Relaxed structures from a DFT study of the reaction Rh(CH2CHCHCH2)(Cp)* → Rh(CH2CHCCH2)(Cp)* + H* on Rh(211) precovered with 7.9 O per nm²

They can include metastable forms and reference structures, such as a clean host or a free molecule. Learned potentials proposed many of the starting structures, and made any amorphous part.

A slab (O14Rh120), relaxed in rev-vdW-DF2 with the first 60 atoms held:
134
Lattice="13.4753 0 0 -2.6951 13.2031 0 0 0 27.5" pbc="T T F"
Rh 6.738 0 6
Rh -0.27 1.32 6
Rh 6.199 2.641 6
Rh -0.808 3.961 6
Rh 5.66 5.281 6
Rh -1.347 6.601 6
Rh 5.121 7.922 6
Rh -1.887 9.242 6
Rh 4.582 10.562 6
Rh -2.426 11.883 6
Rh 2.156 0.44 6.778
Rh 8.624 1.76 6.778
Rh 1.617 3.081 6.778
Rh 8.085 4.401 6.778
Rh 1.078 5.721 6.778
Rh 7.546 7.042 6.778
Rh 0.539 8.362 6.778
Rh 7.007 9.682 6.778
Rh 0 11.002 6.778
Rh 6.468 12.323 6.778
Rh 11.05 0.88 7.556
Rh 4.043 2.2 7.556
Rh 10.511 3.521 7.556
Rh 3.504 4.841 7.556
Rh 9.972 6.161 7.556
Rh 2.965 7.482 7.556
Rh 9.433 8.802 7.556
Rh 2.426 10.122 7.556
Rh 8.894 11.443 7.556
Rh 1.887 12.763 7.556
Rh 0 0 8.334
Rh 6.468 1.32 8.334
Rh -0.539 2.641 8.334
Rh 5.929 3.961 8.334
Rh -1.078 5.281 8.334
Rh 5.39 6.601 8.334
Rh -1.617 7.922 8.334
Rh 4.851 9.242 8.334
Rh -2.156 10.562 8.334
Rh 4.312 11.883 8.334
Rh 8.894 0.44 9.112
Rh 1.887 1.76 9.112
Rh 8.355 3.081 9.112
Rh 1.347 4.401 9.112
Rh 7.816 5.721 9.112
Rh 0.808 7.042 9.112
Rh 7.277 8.362 9.112
Rh 0.27 9.682 9.112
Rh 6.738 11.002 9.112
Rh -0.269 12.323 9.112
Rh 4.312 0.88 9.89
Rh 10.78 2.2 9.89
Rh 3.773 3.521 9.89
Rh 10.241 4.841 9.89
Rh 3.234 6.161 9.89
Rh 9.702 7.482 9.89
Rh 2.695 8.802 9.89
Rh 9.163 10.122 9.89
Rh 2.156 11.443 9.89
Rh 8.624 12.763 9.89
Rh 12.111 6.618 10.642
Rh 5.114 7.9 10.644
Rh -1.892 9.265 10.618
Rh 4.577 10.528 10.647
Rh 11.027 11.901 10.638
Rh 4.043 13.183 10.612
Rh 13.194 1.34 10.675
Rh 6.179 2.615 10.672
Rh 12.644 3.986 10.683
Rh 5.643 5.25 10.675
Rh 2.137 0.462 11.397
Rh 8.591 1.743 11.412
Rh 1.601 3.089 11.438
Rh 8.045 4.379 11.429
Rh 7.539 7.029 11.369
Rh 0.536 8.382 11.362
Rh 6.985 9.648 11.421
Rh 6.464 12.309 11.376
Rh 1.032 5.733 11.455
Rh -0.024 11.028 11.459
Rh 11.046 0.882 12.189
Rh 3.995 2.187 12.226
Rh 10.493 3.508 12.166
Rh 3.476 4.86 12.176
Rh 9.946 6.147 12.16
Rh 2.949 7.5 12.171
Rh 9.451 8.792 12.166
Rh 2.418 10.154 12.159
Rh 8.888 11.456 12.183
Rh 1.873 12.76 12.17
Rh 4.384 11.791 12.932
Rh 13.42 0.024 13.038
Rh 6.5 1.189 12.998
Rh 12.836 2.696 13.049
Rh 5.419 6.518 13.011
Rh -1.603 8.043 12.958
Rh 11.279 10.612 12.957
Rh 5.945 3.858 13.085
Rh 12.301 5.409 13.105
Rh 4.871 9.187 13.068
Rh 8.883 0.337 13.67
Rh 8.356 3.003 13.721
Rh 7.848 5.659 13.738
Rh 0.805 7.18 13.735
Rh 6.79 10.96 13.71
Rh 1.223 4.575 13.825
Rh 7.372 8.343 13.788
Rh 0.19 9.854 13.807
Rh -0.27 12.445 13.777
Rh 1.803 1.909 14.094
Rh 9.865 7.451 14.448
Rh 9.165 10.07 14.405
Rh 8.602 12.619 14.539
Rh 10.695 2.091 14.644
Rh 10.163 4.683 14.636
Rh 3.322 6.577 14.648
Rh 2.664 9.087 14.58
Rh 2.472 11.731 14.636
O 0.97 0.201 14.701
O 0.293 3.066 14.718
Rh 3.732 3.978 14.694
O 6.565 6.79 14.667
O -0.565 8.225 14.67
O 6.146 0.312 14.775
O 4.357 8.241 14.847
Rh 4.549 1.46 14.893
O 11.351 6.129 14.876
O 5.544 3.27 14.956
O 0.992 12.914 15.277
O 2.32 5.11 15.402
O 1.382 10.253 15.354
O 9.25 3.2 15.49
O 3.002 2.348 15.653
O 11.373 0.75 15.808
